crystal; symmetry; functional; computed electronic band gap [eV]
C18H12N2O2; C2; HSE06+D3(BJ); 3.67